{"compound": "Br2GdPY", "space_group": "P3m1, #156", "method": "r²SCAN+rVV10", "minimum yttrium–phosphorus bond distance d_min [Å]": 2.76, "minimum gadolinium–phosphorus bond distance d_min [Å]": 2.79, "minimum yttrium–bromine bond distance d_min [Å]": 2.93, "minimum gadolinium–bromine bond distance d_min [Å]": 2.95}
{"compound": "Ba3GeO", "space_group": "Imma, #74", "method": "r²SCAN+rVV10", "electron density-of-states effective mass [mₑ]": 0.33, "N_c at 300 K [per cm³]": 4.8e+18, "energy offset of the second conduction band from the first [eV]": 0.02, "hole effective mass m_p* [mₑ]": 0.26, "hole DOS mass m_dh [mₑ]": 0.35, "VB effective density of states at 300 K [per cm³]": 5.2e+18}
{"compound": "Cr2V3W6", "space_group": "C2/m, #12", "method": "DFT-r2SCAN", "N(E_F) including spin-orbit coupling [per eV per atom]": 0.45, "cohesive energy with SOC [eV/atom]": 6.04}
{"compound": "Au2Ba6PtRh", "space_group": "R3, #146", "method": "DFT-r2SCAN", "heat of formation [eV/atom]": -0.56}